Computed values

Crystal	Case	Theory	Remark	Result
α-cristobalite SiO2(101) with 4.9 single silanols per nm²	reaction O-ZrI3* + NH3 → O-ZrI2(NH2)* + HI (co-reactant's ligand exchange; following O-H* + ZrI4 → O-ZrI3* + HI; the grafted Zr is bonded to one O and one OH of the surface), 1.63 nm² cell	transition-state theory on RPBE//r2SCAN+rVV10	r2SCAN+rVV10 missed its lab check on barriers	log10 of the barrier-crossing rate in s⁻¹ per vacant site from the gas phase at 200 °C and 1 Torr -8.0; log10 of the barrier-crossing rate in s⁻¹ per vacant site from the gas phase at 300 °C and 1 Torr -6.2; log10 of the barrier-crossing rate in s⁻¹ per vacant site from the gas phase at 400 °C and 1 Torr -5.0; log10(k/s⁻¹) from the adsorbed state at 100 °C -7.6; log10(k/s⁻¹) from the adsorbed state at 200 °C -3.4; log10(k/s⁻¹) from the adsorbed state at 300 °C -0.6
Si(100)(2×1) with two I atoms per dimer (one on each Si)	etch step (*Si)2(*SiI)SiI + H2O(g) → (*Si)2SiI(OH) + *SiHI (H2O breaking the Si-Si dimer bond), A_cell = 1.18 nm²	transition-state theory on HSE06-D3(BJ)//r2SCAN+rVV10 with a ωB97M-V cluster correction	r2SCAN+rVV10 missed its lab check on barriers; a higher saddle may lie on the way; a lower path may exist; includes the strain of a crowded layer	log₁₀ of the barrier-crossing rate (s⁻¹ per free site) from the gas phase at 25 °C and 1 Torr -34.4; log₁₀ of the barrier-crossing rate (s⁻¹ per free site) from the gas phase at 250 °C and 1 Torr -18.6; log₁₀ of the barrier-crossing rate (s⁻¹ per free site) from the gas phase at 600 °C and 1 Torr -10.1; log10(k/s⁻¹) for barrier crossing from the adsorbed state at 25 °C -28.4; log10(k/s⁻¹) for barrier crossing from the adsorbed state at 250 °C -11.8
Ge(111) with a single hydrogen atom chemisorbed on each first-layer germanium atom	etch step (*Ge)GeH3 + H2O(g) → *GeH + GeH3(OH)(g) (H2O breaking the last Ge-Ge back bond), A_cell = 1.25 nm²	transition-state theory on HSE06-D3(BJ)//r2SCAN+rVV10 with a ωB97M-V cluster correction	r2SCAN+rVV10 missed its lab check on barriers	log₁₀ of the barrier-crossing rate (s⁻¹ per free site) from the gas phase at 25 °C and 1 Torr -26.2; log₁₀ of the barrier-crossing rate (s⁻¹ per free site) from the gas phase at 250 °C and 1 Torr -14.2; log₁₀ of the barrier-crossing rate (s⁻¹ per free site) from the gas phase at 600 °C and 1 Torr -7.8; log10(k/s⁻¹) for barrier crossing from the adsorbed state at 25 °C -18.2